First-principles data

Os1 P1 Sb1 (space group Pmn2$_1$, orthorhombic) by r2SCAN, of the electrons alone, at long wavelengths -> RI 4.290, linear birefringence 0.401
Bi1 O6 Rb1 Ti2 (space group Amm2, orthorhombic) by LDA, of the electrons alone -> RI 2.393, linear birefringence 0.120
Mg1 O3 Th1 (space group Pnma, orthorhombic) by r2SCAN, of the electrons alone, at long wavelengths -> RI 2.065, linear birefringence 0.030
ZnS2 (space group Pa-3) by r2SCAN, of the electrons alone, at long wavelengths -> RI 2.746, linear birefringence 0.000
ordered CsSn$_{0.5}$Ge$_{0.5}$Br$_3$ (space group Cm, monoclinic) by r2SCAN, of the electrons alone -> RI 2.438, linear birefringence 0.121
Cu2AuNbSe4 (space group P-42m) by r2SCAN, of the electrons alone -> RI 2.694, linear birefringence 0.045
ordered Na$_{1.5}$Li$_{1.5}$ScF$_6$ (space group Ia-3d, cubic) by r2SCAN, of the electrons alone, at long wavelengths -> RI 1.415, linear birefringence 0.000
ordered Ba$_{0.5}$Ca$_{0.5}$F$_2$ (space group Cmc2$_1$, orthorhombic) by r2SCAN, of the electrons alone, at long wavelengths -> RI 1.477, linear birefringence 0.025